Relaxed structures from a DFT study of P substituting for Ti at the coincidence interface of C54 TiSi2(001) with two sheets of graphene

They can include metastable forms and reference structures, such as a clean host or a free molecule. Learned potentials proposed many of the starting structures, and made any amorphous part.

A periodic cell (PSi64Ti31), relaxed in r2SCAN+rVV10:
96
Lattice="9.5415 0 0 4.7707 8.214 8.507 4.7707 -8.214 8.507" pbc="T T T"
Si 3.581 -0.66 2.015
Si 8.36 -0.657 2.016
Si 1.191 0.781 2.009
Si 5.966 0.783 2.006
Si 4.773 -2.714 4.146
Si 2.385 -1.267 4.146
Si 7.173 -1.259 4.145
Ti 4.781 0.057 4.127
Ti 9.555 0.077 4.147
Si 2.39 1.401 4.107
Si 7.167 1.393 4.121
Si 4.774 2.829 4.107
Si 9.54 2.837 4.122
Ti 7.149 -4.011 4.168
Si 9.554 -2.739 4.156
Si 3.567 0.792 6.221
Ti 5.983 2.131 6.215
Ti 10.725 2.093 6.218
Si 3.599 3.439 6.221
Si 3.576 -4.762 6.281
Si 8.373 -4.78 6.263
Si 5.968 -3.335 6.285
Si 10.728 -3.335 6.275
Ti 3.578 -1.995 6.267
Ti 8.35 -2.002 6.269
Si 5.976 -0.666 6.252
Si 10.742 -0.667 6.269
Si 8.343 0.784 6.261
Si 8.366 3.444 6.259
Si 5.967 4.897 6.268
Si 10.732 4.894 6.254
Si 4.905 1.226 8.233
Si 11.806 2.995 8.239
Si 4.78 -6.811 8.393
Si 9.542 -6.82 8.386
Si 7.164 -5.379 8.388
Si 11.927 -5.387 8.393
Ti 4.773 -4.05 8.396
Ti 9.548 -4.043 8.405
Si 7.165 -2.725 8.401
Si 11.929 -2.723 8.391
Si 4.775 -1.297 8.4
Si 9.553 -1.276 8.402
Ti 7.163 0.057 8.409
Ti 11.957 0.088 8.401
Si 9.558 1.395 8.381
Si 7.153 2.834 8.376
Ti 4.756 4.148 8.396
Ti 9.547 4.172 8.41
Si 7.156 5.506 8.4
Si 11.931 5.527 8.395
Si 4.779 6.952 8.39
Si 9.542 6.952 8.402
P 13.151 2.135 9.773
Ti 8.353 -6.104 10.506
Ti 13.124 -6.103 10.511
Si 5.971 -4.769 10.512
Si 10.745 -4.768 10.515
Si 8.355 -3.329 10.523
Si 13.117 -3.326 10.525
Ti 5.966 -2.012 10.528
Ti 10.748 -2.013 10.529
Si 8.371 -0.681 10.539
Si 10.668 0.694 10.532
Ti 8.351 2.111 10.527
Si 6.05 3.535 10.522
Si 8.339 4.908 10.541
Ti 5.956 6.233 10.528
Ti 10.74 6.233 10.528
Si 13.118 -0.792 10.558
Si 6.082 0.691 10.595
Si 10.626 3.526 10.595
Si 13.127 5.028 10.556
Ti 7.154 -4.037 12.634
Si 12.008 1.476 12.58
Si 14.233 2.75 12.586
Ti 11.923 -4.057 12.654
Si 9.549 -2.719 12.652
Si 14.304 -2.726 12.652
Si 7.162 -1.273 12.653
Si 11.921 -1.248 12.664
Ti 14.328 0.028 12.677
Ti 9.56 0.07 12.669
Si 7.172 1.406 12.681
Si 9.532 2.818 12.681
Ti 7.143 4.158 12.667
Ti 8.358 -1.994 14.773
Ti 13.128 -1.988 14.776
Si 10.752 -0.651 14.782
Si 15.512 -0.653 14.791
Si 8.362 0.776 14.789
Si 13.104 0.793 14.77
Ti 10.744 2.109 14.773
Ti 15.503 2.113 14.774
Ti 11.931 0.063 16.912
Ti 16.705 0.072 16.903

A periodic cell (PSi64Ti31), relaxed in r2SCAN+rVV10:
96
Lattice="9.5415 0 0 4.7707 8.214 8.507 4.7707 -8.214 8.507" pbc="T T T"
Si 3.639 -0.767 2.12
Si 8.408 -0.79 2.119
Si 1.253 0.67 2.12
Si 6.021 0.672 2.121
Ti 3.638 1.999 2.119
Ti 8.408 1.97 2.118
Si 4.818 -2.805 4.244
Si 9.594 -2.807 4.238
Si 7.213 -1.364 4.247
Ti 4.826 -0.039 4.249
Si 2.45 1.285 4.25
Si 7.215 1.291 4.248
Si 4.825 2.729 4.246
Si 9.601 2.718 4.242
Ti 2.436 4.066 4.235
Ti 7.2 -4.1 4.283
Si 2.443 -1.368 4.25
Ti 9.605 -0.035 4.255
Ti 7.211 4.049 4.258
Si 3.62 -4.865 6.376
Si 8.41 -4.873 6.397
Si 6.012 -3.41 6.388
Si 10.779 -3.425 6.373
Ti 3.632 -2.085 6.38
Ti 8.408 -2.091 6.372
Si 10.811 -0.75 6.389
Si 6.026 -0.738 6.371
Si 3.646 0.709 6.396
Si 8.415 0.686 6.37
Ti 6.03 2.017 6.369
Ti 10.812 2.022 6.374
Si 3.636 3.339 6.353
Si 8.428 3.349 6.371
Si 6.032 4.804 6.361
Si 10.808 4.788 6.374
Ti 3.638 6.122 6.373
Ti 8.414 6.126 6.368
Si 4.832 -6.922 8.497
Si 9.596 -6.927 8.496
Si 7.22 -5.486 8.503
Si 11.984 -5.495 8.504
Ti 4.836 -4.166 8.492
Ti 9.612 -4.147 8.515
Si 7.223 -2.832 8.493
Si 11.995 -2.844 8.496
Si 4.866 -1.387 8.482
Si 9.607 -1.381 8.503
Ti 7.215 -0.021 8.497
Si 9.622 1.32 8.485
Si 4.802 1.429 8.541
Si 7.219 2.759 8.493
Si 12.059 2.761 8.516
Ti 4.843 4.116 8.465
Ti 9.629 4.063 8.508
Si 7.226 5.411 8.503
Si 11.992 5.407 8.507
Si 4.83 6.849 8.5
Si 9.601 6.848 8.498
Ti 7.22 8.175 8.5
Ti 11.982 8.181 8.494
Ti 12.03 -0.055 8.563
Si 6.029 -4.9 10.623
Si 10.79 -4.899 10.632
Si 13.18 -3.589 10.629
Si 8.41 -3.446 10.628
Ti 6.028 -2.146 10.623
Ti 10.793 -2.139 10.631
Si 13.181 -1.14 10.628
Si 8.414 -0.812 10.625
Si 10.663 0.579 10.597
P 13.218 1.135 10.64
Ti 8.403 2.016 10.625
Si 6.023 3.432 10.596
Si 8.408 4.783 10.628
Si 13.175 4.779 10.627
Ti 6.024 6.139 10.625
Ti 10.79 6.137 10.626
Si 6.162 0.557 10.661
Si 10.799 3.421 10.653
Ti 14.336 -0.06 12.696
Si 12.009 1.434 12.705
Si 14.292 2.769 12.745
Ti 7.184 4.059 12.747
Si 9.598 -2.832 12.76
Si 14.365 -2.844 12.759
Si 7.215 -1.383 12.75
Si 11.954 -1.387 12.775
Ti 9.606 -0.021 12.758
Si 7.198 1.315 12.769
Si 9.592 2.759 12.761
Si 15.551 -0.754 14.865
Si 10.793 -0.736 14.883
Si 8.403 0.685 14.884
Si 13.168 0.708 14.855
Ti 10.786 2.019 14.883
Ti 15.544 2.021 14.877

A periodic cell (C48PSi42Ti20), relaxed in r2SCAN+rVV10 with the first 33 atoms held:
111
Lattice="7.103 4.1253 0 -7.1453 4.1253 0 0.7723 -0.3913 22.6461" pbc="T T T"
C 6.3 3.184 16.144
C 0.373 1.12 16.191
C 2.747 1.121 16.25
C -0.817 1.809 16.179
C 1.558 1.809 16.234
C 3.932 1.809 16.219
C -0.826 3.184 16.191
C 1.55 3.184 16.238
C 3.924 3.184 16.204
C -2.015 3.872 16.206
C 0.36 3.873 16.208
C 2.735 3.872 16.236
C 5.109 3.873 16.162
C 7.485 3.872 16.178
C -2.023 5.246 16.186
C 0.351 5.247 16.192
C 5.1 5.247 16.18
C -0.837 5.934 16.155
C 1.536 5.935 16.239
C 3.912 5.934 16.238
C 1.527 7.309 16.238
C -3.199 3.184 16.254
C -4.39 3.873 16.267
C 2.726 5.246 16.253
Ti 2.7 6.632 19.547
Si 2.602 1.173 19.602
Ti 0.351 2.51 19.553
Ti 5.094 2.506 19.554
Si -1.908 3.836 19.601
Si 2.838 3.839 19.601
Si 7.571 3.85 19.591
Si 0.211 5.307 19.597
Si 4.976 5.291 19.595
Ti 0.771 0.839 1.166
Si -1.575 2.219 1.173
Si 3.177 2.214 1.165
Si -4.026 3.581 1.164
Si 0.722 3.584 1.166
Si 5.473 3.578 1.177
Ti -1.622 4.961 1.169
Ti 3.128 4.961 1.168
Si 0.779 6.346 1.17
Si -0.448 1.51 3.289
Ti -2.804 2.894 3.282
Ti 1.95 2.904 3.27
Si -5.149 4.296 3.272
Si -0.405 4.29 3.286
Si 4.348 4.288 3.29
Si -2.843 5.636 3.281
Si 1.902 5.629 3.274
Ti -0.445 7.028 3.295
Si 1.917 1.508 5.371
Ti -0.426 2.902 5.405
Ti 4.333 2.896 5.412
Si -2.772 4.297 5.379
Si 1.998 4.303 5.397
Si 6.701 4.317 5.422
Si -0.451 5.617 5.401
Si 4.278 5.616 5.428
Ti 1.927 7.026 5.375
Si 0.77 2.218 7.525
Si -3.933 2.366 7.493
Si 3.05 3.453 7.509
Si -1.637 3.597 7.533
Ti -3.994 4.977 7.491
Ti 0.786 4.963 7.541
Si -1.588 6.354 7.545
Si 0.744 7.698 7.487
Ti 5.462 4.957 7.643
Si 3.079 4.967 9.375
Ti 0.635 0.819 9.632
Si 0.601 3.437 9.624
Si 0.694 6.48 9.585
Si -1.651 2.451 9.666
P 5.71 3.393 9.706
Si -4.081 3.74 9.727
Ti -1.647 5.031 9.677
Si 3.033 2.015 9.755
C -0.81 4.474 12.931
C 6.312 4.474 12.941
C 0.396 1.038 12.953
C -1.989 2.412 12.983
C 0.387 2.414 12.964
C 2.762 2.413 13.038
C -3.178 3.1 13.045
C -0.803 3.1 12.957
C 1.573 3.101 13.008
C 3.947 3.102 13.008
C -5.559 4.474 13.03
C -3.187 4.474 13.04
C 1.565 4.475 13.007
C 3.938 4.475 13.007
C -2.003 5.164 12.955
C 0.376 5.164 12.964
C 2.749 5.163 13.038
C 5.122 5.163 12.968
C -2.01 6.54 12.968
C 0.366 6.538 12.985
C -0.824 7.226 12.96
C 1.551 7.225 13.044
C -4.375 5.163 13.068
C 2.74 6.537 13.062
Si 1.551 1.842 21.701
Si -0.857 3.173 21.702
Si 3.893 3.175 21.701
Ti -3.226 4.569 21.651
Ti 1.525 4.574 21.653
Ti 6.273 4.569 21.663
Si -0.843 5.966 21.702
Si 3.908 5.964 21.695
Si 1.493 7.303 21.695

A periodic cell (C48PSi42Ti20), relaxed in r2SCAN+rVV10 with the first 33 atoms held:
111
Lattice="7.103 4.1253 0 -7.1453 4.1253 0 0.7723 -0.3913 22.6461" pbc="T T T"
C 6.3 3.184 16.144
C 0.373 1.12 16.191
C 2.747 1.121 16.25
C -0.817 1.809 16.179
C 1.558 1.809 16.234
C 3.932 1.809 16.219
C -0.826 3.184 16.191
C 1.55 3.184 16.238
C 3.924 3.184 16.204
C -2.015 3.872 16.206
C 0.36 3.873 16.208
C 2.735 3.872 16.236
C 5.109 3.873 16.162
C 7.485 3.872 16.178
C -2.023 5.246 16.186
C 0.351 5.247 16.192
C 5.1 5.247 16.18
C -0.837 5.934 16.155
C 1.536 5.935 16.239
C 3.912 5.934 16.238
C 1.527 7.309 16.238
C -3.199 3.184 16.254
C -4.39 3.873 16.267
C 2.726 5.246 16.253
Ti 2.7 6.632 19.547
Si 2.602 1.173 19.602
Ti 0.351 2.51 19.553
Ti 5.094 2.506 19.554
Si -1.908 3.836 19.601
Si 2.838 3.839 19.601
Si 7.571 3.85 19.591
Si 0.211 5.307 19.597
Si 4.976 5.291 19.595
Ti 0.775 0.826 1.172
Si -1.575 2.207 1.184
Si 3.179 2.208 1.181
Si -4.026 3.567 1.179
Si 0.718 3.571 1.182
Si 5.476 3.568 1.186
Ti -1.623 4.952 1.179
Ti 3.127 4.951 1.179
Si 0.783 6.338 1.177
Si -0.442 1.495 3.288
Ti -2.8 2.88 3.304
Ti 1.952 2.894 3.293
Si -5.148 4.277 3.292
Si -0.4 4.284 3.304
Si 4.347 4.275 3.298
Si -2.851 5.606 3.307
Si 1.894 5.616 3.293
Ti -0.449 6.994 3.306
Si 1.91 1.498 5.395
Ti -0.432 2.877 5.406
Ti 4.336 2.881 5.418
Si -2.755 4.266 5.44
Si 6.688 4.276 5.409
Si 4.266 5.594 5.429
Ti 1.925 7.011 5.418
Si 1.94 4.289 5.453
Si -0.424 5.607 5.477
Si -6.349 3.731 7.449
Si 0.731 2.114 7.537
Si -3.927 2.339 7.529
Si 3.039 3.408 7.489
Si -1.676 6.205 7.52
Si -1.6 3.471 7.595
Ti 5.454 4.867 7.602
Ti -4.006 4.968 7.581
Ti 0.791 4.939 7.712
Si -0.387 7.144 9.296
Si 3.073 4.94 9.387
Si 0.588 3.273 9.63
Si 3.625 2.241 9.688
Si -3.731 3.58 9.716
Ti -1.466 4.836 9.734
Si -1.583 2.163 9.757
P 1.747 1.108 9.948
Ti 5.017 4.037 10.815
C -0.882 4.616 12.748
C 5.065 2.558 12.756
C 3.869 3.247 12.848
C 6.257 3.248 12.81
C -2.079 5.299 12.765
C 0.31 5.313 12.8
C -0.875 3.248 12.9
C 1.5 3.246 12.948
C 1.491 4.626 12.905
C 3.862 4.625 12.917
C 6.247 4.623 12.898
C 5.05 5.315 12.928
C 0.307 6.683 12.867
C 0.329 1.188 13.011
C -2.06 2.568 12.977
C 0.315 2.559 12.969
C 2.683 2.555 12.966
C -3.247 3.252 13.046
C -3.255 4.624 12.981
C 2.669 5.317 12.979
C 1.476 7.371 13.043
C 1.513 0.498 13.095
C 2.699 1.188 13.062
C 2.667 6.685 13.062
Si 1.551 1.836 21.706
Si -0.859 3.166 21.708
Si 3.886 3.166 21.708
Ti -3.228 4.562 21.66
Ti 1.521 4.564 21.658
Ti 6.271 4.561 21.67
Si -0.845 5.959 21.707
Si 3.906 5.954 21.701
Si 1.489 7.295 21.698

A periodic cell (C48PSi42Ti20), relaxed in r2SCAN+rVV10 with the first 33 atoms held:
111
Lattice="7.103 4.1253 0 -7.1453 4.1253 0 0.7723 -0.3913 22.6461" pbc="T T T"
C 6.3 3.184 16.144
C 0.373 1.12 16.191
C 2.747 1.121 16.25
C -0.817 1.809 16.179
C 1.558 1.809 16.234
C 3.932 1.809 16.219
C -0.826 3.184 16.191
C 1.55 3.184 16.238
C 3.924 3.184 16.204
C -2.015 3.872 16.206
C 0.36 3.873 16.208
C 2.735 3.872 16.236
C 5.109 3.873 16.162
C 7.485 3.872 16.178
C -2.023 5.246 16.186
C 0.351 5.247 16.192
C 5.1 5.247 16.18
C -0.837 5.934 16.155
C 1.536 5.935 16.239
C 3.912 5.934 16.238
C 1.527 7.309 16.238
C -3.199 3.184 16.254
C -4.39 3.873 16.267
C 2.726 5.246 16.253
Ti 2.7 6.632 19.547
Si 2.602 1.173 19.602
Ti 0.351 2.51 19.553
Ti 5.094 2.506 19.554
Si -1.908 3.836 19.601
Si 2.838 3.839 19.601
Si 7.571 3.85 19.591
Si 0.211 5.307 19.597
Si 4.976 5.291 19.595
Ti 0.777 0.834 1.166
Si -1.569 2.215 1.172
Si 3.183 2.209 1.165
Si -4.02 3.576 1.164
Si 0.728 3.579 1.165
Si 5.479 3.574 1.177
Ti -1.616 4.957 1.168
Ti 3.135 4.957 1.168
Si 0.785 6.342 1.17
Si -0.443 1.503 3.288
Ti -2.798 2.886 3.281
Ti 1.956 2.896 3.27
Si -5.143 4.289 3.271
Si -0.399 4.282 3.284
Si 4.354 4.281 3.29
Si -2.837 5.629 3.28
Si 1.908 5.622 3.274
Ti -0.439 7.021 3.294
Si 1.928 1.499 5.37
Ti -0.415 2.894 5.403
Ti 4.343 2.888 5.413
Si -2.762 4.289 5.376
Si 2.009 4.295 5.396
Si 6.712 4.309 5.421
Si -0.437 5.607 5.398
Si 4.288 5.607 5.428
Ti 1.94 7.018 5.374
Si 0.781 2.203 7.519
Si -3.92 2.356 7.492
Si 3.061 3.447 7.51
Si -1.626 3.588 7.526
Ti 0.798 4.948 7.542
Ti -3.981 4.969 7.49
Si -1.572 6.339 7.537
Si 0.757 7.683 7.486
Ti 5.473 4.946 7.648
Si 3.091 4.959 9.377
Ti 0.662 0.8 9.627
Si 0.619 3.416 9.626
Si 0.733 6.463 9.589
Si 3.055 2.01 9.75
Si -1.634 2.445 9.659
P 5.741 3.374 9.689
Si -4.054 3.739 9.73
Ti -1.623 5.018 9.671
C 0.3 -0.127 12.938
C 0.28 3.996 12.946
C -0.913 4.685 12.924
C -0.922 6.062 12.918
C 1.456 6.06 12.937
C 0.266 6.748 12.907
C -0.892 0.561 12.965
C 1.485 0.561 13.013
C -3.274 1.934 13.018
C -0.899 1.935 12.992
C 1.476 1.936 13.046
C -4.463 2.623 13.005
C -2.09 2.622 13.01
C 0.287 2.623 13.001
C 5.034 2.624 13
C -2.099 3.997 13.006
C 2.653 3.997 13.023
C 5.026 3.998 12.996
C 1.465 4.684 12.956
C 3.838 4.685 13.018
C 3.852 1.936 13.073
C 2.662 2.624 13.07
C -4.471 3.997 13.052
C -3.286 4.686 13.074
Si 1.551 1.839 21.701
Si -0.857 3.17 21.702
Si 3.893 3.172 21.701
Ti -3.226 4.565 21.651
Ti 1.525 4.57 21.653
Ti 6.273 4.566 21.663
Si -0.843 5.963 21.702
Si 3.908 5.96 21.695
Si 1.493 7.3 21.694

A slab (C48PSi42Ti20), relaxed in r2SCAN+rVV10 with the first 33 atoms held:
111
Lattice="7.103 4.1253 0 -7.1453 4.1253 0 0 0 32.85" pbc="T T F"
C 0.373 1.12 9.804
C -0.817 1.809 9.791
C 1.558 1.809 9.846
C -0.826 3.184 9.804
C 1.55 3.184 9.85
C 3.924 3.184 9.816
C -2.015 3.872 9.819
C 0.36 3.873 9.82
C 2.735 3.872 9.849
C 5.109 3.873 9.774
C -2.023 5.246 9.799
C 0.351 5.247 9.805
C 5.1 5.247 9.793
C -3.213 5.934 9.832
C -0.837 5.934 9.768
C -0.845 7.309 9.757
C 0.34 7.997 9.791
C -3.199 3.184 9.867
C -4.39 3.873 9.879
C -4.398 5.246 9.863
C 2.726 5.246 9.866
C 1.536 5.935 9.852
C 3.912 5.934 9.851
C 1.527 7.309 9.851
Ti 0.351 2.51 13.166
Si -1.908 3.836 13.214
Si 2.838 3.839 13.213
Si -4.543 5.298 13.215
Si 0.211 5.307 13.21
Si 4.976 5.291 13.208
Ti -2.051 6.631 13.166
Ti 2.7 6.632 13.16
Si 0.426 7.975 13.204
C -0.841 0.513 6.475
C -2.031 1.201 6.484
C 0.344 1.201 6.487
C -4.414 2.575 6.509
C -2.039 2.575 6.491
C 0.336 2.575 6.491
C 2.711 2.575 6.502
C -5.603 3.264 6.5
C -3.228 3.264 6.505
C -0.854 3.264 6.486
C 1.521 3.264 6.5
C 3.896 3.264 6.49
C -5.611 4.638 6.5
C -3.237 4.638 6.501
C -0.862 4.638 6.481
C 1.513 4.638 6.499
C 3.888 4.638 6.493
C -4.426 5.327 6.505
C -2.052 5.327 6.484
C 0.323 5.327 6.485
C 2.698 5.327 6.505
C -2.06 6.701 6.477
C 0.315 6.701 6.482
C -0.875 7.389 6.471
Si 1.554 1.844 15.323
Si -0.857 3.173 15.324
Si 3.891 3.174 15.322
Ti -3.224 4.57 15.275
Ti 1.526 4.574 15.275
Ti 6.275 4.57 15.287
Si -0.839 5.969 15.323
Si 3.912 5.966 15.317
Si 1.492 7.303 15.316
Si -0.798 1.831 17.45
Si -3.251 3.188 17.443
Si 1.498 3.191 17.444
Ti -5.597 4.573 17.442
Ti -0.846 4.57 17.445
Ti 3.905 4.571 17.444
Si -3.189 5.952 17.443
Si 1.557 5.958 17.446
Si -0.898 7.311 17.454
Si 0.328 1.119 19.571
Ti -2.027 2.504 19.57
Ti 2.729 2.512 19.557
Si -4.373 3.909 19.558
Si 0.374 3.902 19.569
Si 5.126 3.902 19.573
Si -2.066 5.242 19.566
Si 2.679 5.237 19.558
Ti 0.332 6.639 19.578
Ti 0.357 2.512 21.696
Si -6.769 3.936 21.711
Si -1.999 3.91 21.678
Si 2.78 3.916 21.689
Si -4.448 5.239 21.675
Si 0.323 5.227 21.695
Si 5.062 5.224 21.728
Ti -2.032 6.632 21.701
Ti 2.701 6.635 21.664
Si 1.559 1.853 23.833
Si -3.16 1.977 23.787
Si 3.836 3.062 23.807
Si -0.861 3.207 23.824
Ti -3.211 4.584 23.821
Ti 1.565 4.577 23.84
Si -0.802 5.958 23.831
Si 1.517 7.322 23.776
Ti 6.248 4.564 23.962
Si 3.895 4.573 25.658
Ti -5.749 4.568 25.932
Si 1.462 6.097 25.872
Si -0.876 2.066 25.972
Si 1.36 3.082 25.963
Ti -0.884 4.661 25.968
Si -3.333 3.323 26.078
Si -3.355 5.712 26.124
P -0.579 7.141 26.208

A slab (C48PSi42Ti20), relaxed in r2SCAN+rVV10 with the first 33 atoms held:
111
Lattice="7.103 4.1253 0 -7.1453 4.1253 0 0 0 32.85" pbc="T T F"
C 0.373 1.12 9.804
C -0.817 1.809 9.791
C 1.558 1.809 9.846
C -0.826 3.184 9.804
C 1.55 3.184 9.85
C 3.924 3.184 9.816
C -2.015 3.872 9.819
C 0.36 3.873 9.82
C 2.735 3.872 9.849
C 5.109 3.873 9.774
C -2.023 5.246 9.799
C 0.351 5.247 9.805
C 5.1 5.247 9.793
C -3.213 5.934 9.832
C -0.837 5.934 9.768
C -0.845 7.309 9.757
C 0.34 7.997 9.791
C -3.199 3.184 9.867
C -4.39 3.873 9.879
C -4.398 5.246 9.863
C 2.726 5.246 9.866
C 1.536 5.935 9.852
C 3.912 5.934 9.851
C 1.527 7.309 9.851
Ti 0.351 2.51 13.166
Si -1.908 3.836 13.214
Si 2.838 3.839 13.213
Si -4.543 5.298 13.215
Si 0.211 5.307 13.21
Si 4.976 5.291 13.208
Ti -2.051 6.631 13.166
Ti 2.7 6.632 13.16
Si 0.426 7.975 13.204
C 0.284 1.096 6.487
C -2.1 2.47 6.493
C 0.275 2.47 6.491
C 2.65 2.47 6.505
C -3.289 3.159 6.508
C -0.915 3.159 6.487
C 1.46 3.159 6.502
C 3.835 3.159 6.495
C -5.672 4.533 6.5
C -3.297 4.533 6.505
C -0.923 4.533 6.484
C 1.452 4.533 6.5
C 3.827 4.533 6.496
C 6.201 4.533 6.475
C -4.487 5.222 6.509
C -2.112 5.222 6.488
C 0.262 5.222 6.486
C 2.637 5.221 6.507
C 5.012 5.222 6.486
C -2.121 6.596 6.481
C 0.254 6.596 6.482
C 2.629 6.596 6.511
C -0.935 7.284 6.472
C 1.439 7.284 6.5
Si 1.551 1.84 15.323
Si -0.862 3.168 15.322
Si 3.891 3.173 15.322
Ti -3.228 4.565 15.275
Ti 1.522 4.569 15.279
Ti 6.273 4.567 15.282
Si -0.844 5.964 15.321
Si 3.909 5.963 15.315
Si 1.49 7.298 15.314
Si -0.795 1.824 17.447
Si -3.258 3.181 17.442
Ti -5.602 4.565 17.439
Ti -0.852 4.567 17.436
Ti 3.901 4.569 17.439
Si -3.204 5.953 17.445
Si 1.549 5.951 17.448
Si -0.902 7.306 17.447
Si 1.499 3.187 17.456
Si 0.322 1.099 19.567
Ti -2.034 2.496 19.555
Ti 2.722 2.497 19.583
Si -4.375 3.904 19.565
Si 0.359 3.888 19.562
Si 5.125 3.896 19.562
Si -2.076 5.248 19.553
Si 2.669 5.226 19.557
Ti 0.324 6.634 19.572
Ti 0.352 2.489 21.674
Si -2.035 3.932 21.657
Si 2.785 3.921 21.713
Si -4.454 5.209 21.736
Si 0.311 5.225 21.691
Si 5.054 5.222 21.711
Ti -2.043 6.629 21.694
Ti 2.681 6.622 21.671
Si 0.306 8.022 21.742
Si -3.12 2.018 23.747
Si -0.902 3.28 23.718
Si -5.543 3.219 23.793
Si -0.837 5.767 23.806
Si 1.6 1.82 23.892
Si 3.804 3.048 23.892
Ti 1.535 4.514 23.866
Ti -0.854 0.563 23.954
Ti -3.201 4.577 23.989
Si 3.71 4.764 25.622
Si 0.685 6.077 25.649
Si 0.142 2.739 25.747
Ti -5.973 4.429 25.974
Ti -1.771 6.814 25.978
Si -3.79 3.115 26.16
P -1.892 4.332 26.289
Si -3.915 5.677 26.419
Si -1.22 0.957 26.649

A slab (C48PSi42Ti20), relaxed in r2SCAN+rVV10 with the first 33 atoms held:
111
Lattice="7.103 4.1253 0 -7.1453 4.1253 0 0 0 32.85" pbc="T T F"
C 0.373 1.12 9.804
C -0.817 1.809 9.791
C 1.558 1.809 9.846
C -0.826 3.184 9.804
C 1.55 3.184 9.85
C 3.924 3.184 9.816
C -2.015 3.872 9.819
C 0.36 3.873 9.82
C 2.735 3.872 9.849
C 5.109 3.873 9.774
C -2.023 5.246 9.799
C 0.351 5.247 9.805
C 5.1 5.247 9.793
C -3.213 5.934 9.832
C -0.837 5.934 9.768
C -0.845 7.309 9.757
C 0.34 7.997 9.791
C -3.199 3.184 9.867
C -4.39 3.873 9.879
C -4.398 5.246 9.863
C 2.726 5.246 9.866
C 1.536 5.935 9.852
C 3.912 5.934 9.851
C 1.527 7.309 9.851
Ti 0.351 2.51 13.166
Si -1.908 3.836 13.214
Si 2.838 3.839 13.213
Si -4.543 5.298 13.215
Si 0.211 5.307 13.21
Si 4.976 5.291 13.208
Ti -2.051 6.631 13.166
Ti 2.7 6.632 13.16
Si 0.426 7.975 13.204
C -0.862 0.506 6.478
C -2.052 1.194 6.485
C 0.323 1.194 6.49
C -4.435 2.568 6.51
C -2.06 2.568 6.492
C 0.315 2.568 6.494
C 2.69 2.568 6.503
C -5.624 3.257 6.503
C -3.249 3.257 6.505
C -0.875 3.257 6.488
C 1.5 3.257 6.503
C 3.875 3.257 6.491
C -5.632 4.631 6.503
C -3.258 4.631 6.501
C -0.883 4.631 6.484
C 1.492 4.631 6.502
C 3.867 4.631 6.494
C -4.447 5.32 6.506
C -2.073 5.32 6.485
C 0.302 5.32 6.489
C 2.677 5.319 6.507
C -2.081 6.694 6.479
C 0.294 6.694 6.486
C -0.896 7.382 6.474
Si -3.191 1.843 15.315
Si 1.555 1.843 15.323
Si -0.86 3.17 15.322
Si 3.892 3.174 15.323
Ti -3.224 4.57 15.274
Ti 1.525 4.573 15.28
Ti 6.274 4.57 15.285
Si -0.843 5.967 15.32
Si 1.494 7.304 15.313
Si -3.253 3.186 17.443
Ti -5.598 4.571 17.441
Ti -0.848 4.569 17.435
Ti 3.901 4.574 17.438
Si -3.193 5.955 17.446
Si 1.551 5.958 17.447
Si -0.899 7.31 17.448
Si -0.796 1.828 17.452
Si 1.5 3.188 17.455
Si 0.334 1.117 19.573
Ti -2.031 2.51 19.568
Ti 2.736 2.507 19.578
Si -4.371 3.908 19.566
Si 0.369 3.895 19.564
Si 5.124 3.913 19.554
Si -2.071 5.226 19.56
Si 2.673 5.24 19.558
Ti 0.327 6.638 19.574
Ti 0.339 2.506 21.69
Si -2.001 3.927 21.716
Si 2.78 3.914 21.702
Si -4.409 5.221 21.718
Si 0.293 5.226 21.694
Si 5.062 5.247 21.717
Ti -2.018 6.638 21.656
Ti 2.679 6.632 21.682
Si 0.318 8.03 21.716
Si 1.598 1.858 23.782
Si -3.144 2.008 23.793
Si 3.925 3.057 23.832
Si -5.537 3.288 23.782
Si -0.822 3.286 23.839
Ti 1.578 4.591 23.846
Si -0.878 5.813 23.814
Ti -0.859 0.516 23.906
Ti -3.201 4.603 24.063
Si 0.655 6.227 25.638
Si 3.712 4.664 25.662
Si 1.422 3.061 25.827
Ti -5.952 4.619 25.935
Si -0.77 2.127 25.989
Ti -1.772 6.748 26.049
Si -3.906 3.104 26.162
P -1.912 4.167 26.349
Si -3.883 5.655 26.629
